Calculated properties

AM05 run on Co3Pd2Ge2Si3 in Cmmm, on the lattice of Ru3Pd2Ge2Si3 (remark: doubtful) finished: density of electronic states g(E) within roughly 0.2 eV on either side of the Fermi level = 0.753 states/eV per atom
DFT-LDA run on Ti in Fm-3m finished: density of electronic states g(E) within roughly 0.2 eV on either side of the Fermi level = 1.582 states/eV per atom, mean Fermi velocity ⟨vF⟩ = 3.785 10⁵ m/s
DFT (PBEsol) run on hafnium tantalum niobium nitride HfTaNb₂N₄ in #10, pressure: 7.5 GPa finished: density of electronic states g(E) within roughly 0.2 eV on either side of the Fermi level = 0.382 states/eV per atom
DFT (PBE) run on Sr2Zr2Ir4Ga in C2/m finished: density of electronic states g(E) within roughly 0.2 eV on either side of the Fermi level = 0.589 states/eV per atom
DFT-LDA run on HfHg₂ intermetallic in #227 finished: density of electronic states g(E) within roughly 0.2 eV on either side of the Fermi level = 1.114 states/eV per atom
DFT-LDA run on strontium niobium zirconium oxide Sr₂NbZrO₆ in #123 finished: density of electronic states g(E) within roughly 0.2 eV on either side of the Fermi level = 0.200 states/eV per atom
GFN1-xTB (tight binding) run on SiC in Pmma (remark: doubtful: it relaxed to a cell whose proportions differ from the given one's by over 8%) finished: density of electronic states g(E) within roughly 0.2 eV on either side of the Fermi level = 0.167 states/eV per atom, mean Fermi velocity ⟨vF⟩ = 7.080 10⁵ m/s
optB88-vdW run on Si3CGe2 in P3m1, +3% biaxial strain in the (0001) plane finished: density of electronic states g(E) within roughly 0.2 eV on either side of the Fermi level = 0.082 states/eV per atom
SCAN run on rock-salt NbC in Fm-3m finished: density of electronic states g(E) within roughly 0.2 eV on either side of the Fermi level = 0.359 states/eV per atom, mean Fermi velocity ⟨vF⟩ = 8.326 10⁵ m/s
r2SCAN meta-GGA run on yttrium palladium germanide YPd₃Ge in #99 finished: density of electronic states g(E) within roughly 0.2 eV on either side of the Fermi level = 0.525 states/eV per atom
BLYP run on CoCu intermetallic in #194 finished: density of electronic states g(E) within roughly 0.2 eV on either side of the Fermi level = 0.963 states/eV per atom, mean Fermi velocity ⟨vF⟩ = 3.289 10⁵ m/s, near-EF spin polarization = -65.94 %, largest on-site spin moment = 1.573 μB
r2SCAN+SOC run on InBNSb in P3m1, +1.2% biaxial strain in the (0001) plane finished: density of electronic states g(E) within roughly 0.2 eV on either side of the Fermi level = 0.112 states/eV per atom
TPSS run on MnP-type nickel monosilicide, pressure: 2.5 GPa finished: density of electronic states g(E) within roughly 0.2 eV on either side of the Fermi level = 0.247 states/eV per atom
WC run on Fe₃Cu intermetallic in #65 finished: density of electronic states g(E) within roughly 0.2 eV on either side of the Fermi level = 0.906 states/eV per atom, near-EF spin polarization = -24.69 %, largest on-site spin moment = 2.430 μB
WC run on alpha-wolfram finished: density of electronic states g(E) within roughly 0.2 eV on either side of the Fermi level = 0.464 states/eV per atom, mean Fermi velocity ⟨vF⟩ = 8.202 10⁵ m/s, Hill shear modulus = 155.6 GPa, VRH-averaged elastic modulus E = 401.9 GPa, c11 = 541.5 GPa, c12 = 211.3 GPa; vs lab value: shear modulus 157 GPa (polycrystal, 298 K), Young's modulus 390 GPa (fiber), C11 501 GPa (cubic, single crystal, 293 K), C12 198 GPa (bcc, single crystal, 298 K)
DFT (PBEsol) run on Pd3AgCuIn in P3m1, on the lattice of Ni3AgCuIn finished: density of electronic states g(E) within roughly 0.2 eV on either side of the Fermi level = 0.320 states/eV per atom
DFT-LDA run on ErZnPb intermetallic in #216, biaxial ε∥ = -1.5%, (001) plane (remark: not the ground state) finished: density of electronic states g(E) within roughly 0.2 eV on either side of the Fermi level = 5.291 states/eV per atom, mean Fermi velocity ⟨vF⟩ = 0.358 10⁵ m/s, near-EF spin polarization = -96.10 %, largest on-site spin moment = 2.293 μB
DFT-LDA run on HfSi₄C₃Ge₂ in #119, ε = -3% along [001], all other strain components zero finished: density of electronic states g(E) within roughly 0.2 eV on either side of the Fermi level = 0.286 states/eV per atom
optB88-vdW run on RbYAl₈ intermetallic in #12 (remark: doubtful) finished: density of electronic states g(E) within roughly 0.2 eV on either side of the Fermi level = 0.255 states/eV per atom
DFT (PBEsol) run on TiCoNi2Si4 in Pm finished: density of electronic states g(E) within roughly 0.2 eV on either side of the Fermi level = 0.567 states/eV per atom
WC run on VMn intermetallic in #221, shear strain of +3.6% between the [001] and [110] directions (remark: doubtful) finished: density of electronic states g(E) within roughly 0.2 eV on either side of the Fermi level = 0.363 states/eV per atom
DFT (PBEsol) run on lead palladium mercury oxide Pb₂PdHgO₄ in #123, lattice fixed to that of Ba₂PdHgO₄ (remark: doubtful) finished: density of electronic states g(E) within roughly 0.2 eV on either side of the Fermi level = 0.222 states/eV per atom
rev-vdW-DF2 run on CuGeAl₂S₅ in #156 (remark: doubtful) finished: density of electronic states g(E) within roughly 0.2 eV on either side of the Fermi level = 0.354 states/eV per atom
TPSS run on titanium molybdenum silicide Ti₃MoSi₄ in #47 finished: density of electronic states g(E) within roughly 0.2 eV on either side of the Fermi level = 0.595 states/eV per atom
r2SCAN+rVV10 run on copper indium antimonide CuInSb in #107 (remark: doubtful) finished: density of electronic states g(E) within roughly 0.2 eV on either side of the Fermi level = 0.411 states/eV per atom, mean Fermi velocity ⟨vF⟩ = 9.214 10⁵ m/s
DFT (PBE) run on CSi3 in P3m1, +1.2% biaxial strain in the (0001) plane finished: density of electronic states g(E) within roughly 0.2 eV on either side of the Fermi level = 0.125 states/eV per atom, energy relative to the unstrained structure = 2.804 meV/atom, mean in-plane stress σ∥ (positive = tensile) = 2.645 GPa
DFT-LDA run on Cu₂In₃ intermetallic in #12, pressure: 2.5 GPa finished: density of electronic states g(E) within roughly 0.2 eV on either side of the Fermi level = 0.348 states/eV per atom
DFT (PBE) run on rock-salt TiN in Fm-3m, +0.75% biaxial strain in the (001) plane finished: density of electronic states g(E) within roughly 0.2 eV on either side of the Fermi level = 0.433 states/eV per atom, mean Fermi velocity ⟨vF⟩ = 6.895 10⁵ m/s, energy relative to the unstrained structure = 1.932 meV/atom, mean in-plane stress σ∥ (positive = tensile) = 4.578 GPa
DFT (PBE) run on LiAg2 in P6/mmm finished: density of electronic states g(E) within roughly 0.2 eV on either side of the Fermi level = 0.292 states/eV per atom, mean Fermi velocity ⟨vF⟩ = 11.06 10⁵ m/s
RPBE run on niobium molybdenum nitride NbMoN₂ in #187 finished: density of electronic states g(E) within roughly 0.2 eV on either side of the Fermi level = 0.422 states/eV per atom
DFT-LDA run on FeCo₂Ni intermetallic in #123, biaxial ε∥ = +3.6%, (001) plane finished: density of electronic states g(E) within roughly 0.2 eV on either side of the Fermi level = 1.342 states/eV per atom, mean Fermi velocity ⟨vF⟩ = 2.511 10⁵ m/s, near-EF spin polarization = -38.88 %, largest on-site spin moment = 2.227 μB
DFT (PBEsol) run on tin germanide SnGe₇ in #146 finished: density of electronic states g(E) within roughly 0.2 eV on either side of the Fermi level = 0.256 states/eV per atom